First-principles data

- triclinic In2Pd4CaSr3 (P1): SevenNet-0 (machine-learned potential) K_0 48 GPa